First-principles data

Compound & Symmetry & System & expt. & Functional & Theoretical band gap [eV] \\
\hline
Ag3 Sn1 & P6$_3$/mmc & (10-10) in-plane biaxial strain of -1.6% & unstrained Ag3 Sn1 (Pmmn): band gap 0 eV (a metal, no gap) & r2SCAN meta-GGA & 0.00 \\
AuBi2F8 & C2/m & - & - & optB88-vdW & 0.00 \\
MgCd3Zn2S6 & P3m1 & -3% biaxial strain in the (11-20) plane, other dimensions held & - & DFT (PBEsol) & 1.47 \\
C$_8$H$_{18}$N$_2$Te$_4$ & C2/m & pressurized to 2 GPa & - & HSE06+D3(BJ) & 0.82 \\
As1 Bi1 Cd1 O5 & P-1 & (001) plane strained biaxially by +3%, remaining dimensions unchanged & - & DFT (PBEsol) & 2.97 \\
Ba1 O2 Pb1 & P4/mmm & at the lattice parameters of BaCaO2 & - & HISS & 1.28 \\
Hf1 Na2 O6 Ta1 & P4/mmm & - & - & r2SCAN meta-GGA & 0.00 \\
Au3 C6 Ir1 K1 N6 & P312 & - & - & HSE06 hybrid DFT & 0.00 \\
Fe1 Pt1 Se1 & P-3m1 & in the FeNiSe lattice & - & r²SCAN+D3(BJ) & 0.00 \\
Co6 Ge6 Ti1 & P6/mmm & - & - & HISS & 0.00 \\
Br4 I2 Sn3 & P-3m1 & (0001) in-plane biaxial strain of -2% & - & DFT-LDA & 1.81 \\
F3 H1 Na4 & Pm-3m & - & - & evGW0@PBEsol & 9.39 \\